[PET-OMat-S (machine-learned potential)] Al3CrZn2O8 (space group No. 166): lowest q = 0 optical phonon frequency ν_opt (minus sign if imaginary) = 181.4 1/cm
[r2SCAN+D3(BJ)] C24H15NF6O8S8 (space group No. 2) (remark: doubtful: the cell isn't fully relaxed): lowest q = 0 optical phonon frequency ν_opt (minus sign if imaginary) = -881.3 1/cm
[WC] CuAu-ordered CuInS2 (space group P-4m2): lowest q = 0 optical phonon frequency ν_opt (minus sign if imaginary) = 63.65 1/cm, reflectance at 589 nm = 26.43 %, refractive index at a wavelength of 589 nm = 2.825, extinction coefficient κ (λ = 589 nm) = 0.854, refractive index at a wavelength of 193 nm = 1.826, extinction coefficient κ (λ = 193 nm) = 1.789; vs measured: CuInS2 (chalcopyrite, I-42d): refractive index = 2.6
[MACE-MPA-0 (machine-learned potential)] MoV3C4 (space group No. 123): lowest q = 0 optical phonon frequency ν_opt (minus sign if imaginary) = 121.7 1/cm
[rVV10] NbHfSe4 (space group No. 164): lowest q = 0 optical phonon frequency ν_opt (minus sign if imaginary) = 17.02 1/cm
[PET-OMat-S (machine-learned potential)] W6Ti3Hf5 (space group No. 6): lowest q = 0 optical phonon frequency ν_opt (minus sign if imaginary) = 47.82 1/cm
[PET-OMat-S (machine-learned potential)] Fe2PdB (space group No. 63): lowest q = 0 optical phonon frequency ν_opt (minus sign if imaginary) = 118.5 1/cm
[SevenNet-l3i5 (machine-learned potential)] AlGaCu2O4 (space group No. 164): lowest q = 0 optical phonon frequency ν_opt (minus sign if imaginary) = 61.03 1/cm
[DFT (PBEsol)] AlY4S3 (space group No. 139): lowest q = 0 optical phonon frequency ν_opt (minus sign if imaginary) = 100.2 1/cm
[SevenNet-0 (machine-learned potential)] Ac2CdO4 (space group No. 139): lowest q = 0 optical phonon frequency ν_opt (minus sign if imaginary) = -88.02 1/cm
[MACE-MPA-0 (machine-learned potential)] GaNaAsH (space group No. 186): lowest q = 0 optical phonon frequency ν_opt (minus sign if imaginary) = 44.08 1/cm
[rev-vdW-DF2] VTiZr2S8 (space group No. 164): lowest q = 0 optical phonon frequency ν_opt (minus sign if imaginary) = -142.3 1/cm
[SevenNet-0 (machine-learned potential)] BiSc2SbO8 (space group No. 65): lowest q = 0 optical phonon frequency ν_opt (minus sign if imaginary) = 99.33 1/cm
[DFT (PBEsol)] HfTi3C3 (space group No. 63): lowest q = 0 optical phonon frequency ν_opt (minus sign if imaginary) = 132.8 1/cm
[EAM (force field)] PdAgCu3 (space group C2/c): lowest q = 0 optical phonon frequency ν_opt (minus sign if imaginary) = 29.98 1/cm
[DFT (r2SCAN)] Zn4FeZr5 (space group No. 123): lowest q = 0 optical phonon frequency ν_opt (minus sign if imaginary) = 47.83 1/cm
[SevenNet-l3i5 (machine-learned potential)] Ir3Si4 (space group No. 12): lowest q = 0 optical phonon frequency ν_opt (minus sign if imaginary) = 62.30 1/cm
[PET-MAD-S 1.6 (machine-learned potential)] HfPd2Cu (space group Pmmn): lowest q = 0 optical phonon frequency ν_opt (minus sign if imaginary) = 82.03 1/cm
[PET-OMat-S (machine-learned potential)] Zn3STe2 (space group No. 1): lowest q = 0 optical phonon frequency ν_opt (minus sign if imaginary) = 45.66 1/cm
[DFT (PBEsol)] CdZn2Se3 (space group No. 36): lowest q = 0 optical phonon frequency ν_opt (minus sign if imaginary) = 42.92 1/cm
[PET-MAD-S 1.6 (machine-learned potential)] Ge6Se5Te (space group No. 12): lowest q = 0 optical phonon frequency ν_opt (minus sign if imaginary) = -95.86 1/cm
[SevenNet-l3i5 (machine-learned potential)] Ni2NbSi2 (space group No. 139): lowest q = 0 optical phonon frequency ν_opt (minus sign if imaginary) = 130.1 1/cm
[DFT (PBEsol)] Li4MnVAs3O12 (space group P1): lowest q = 0 optical phonon frequency ν_opt (minus sign if imaginary) = 63.51 1/cm
[rVV10] Sn2Nb2S7Se (space group No. 156): lowest q = 0 optical phonon frequency ν_opt (minus sign if imaginary) = 19.75 1/cm